Computed values

| Compound | Symmetry | System | Method | Length of the most stretched Mo–Mo bond at 0% tensile strain [Å] | Length of the most stretched Mo–Mo bond at 1% tensile strain [Å] | Length of the most stretched Mo–Mo bond at 2.5% tensile strain [Å] | Length of the most stretched Mo–Mo bond at 5% tensile strain [Å] | Length of the most stretched Mo–Mo bond at 7.5% tensile strain [Å] | Length of the most stretched Mo–Mo bond at 10% tensile strain [Å] |
|---|---|---|---|---|---|---|---|---|---|
| Mo | Im-3m | ordered alloy with Ti on 1 of 16 Mo sites, neutral Mo15Ti cell of symmetry Pm-3m, in tension along [100], other stresses relaxed | r2SCAN | 3.160 | 3.194 | 3.243 | 3.327 | 3.410 | 3.493 |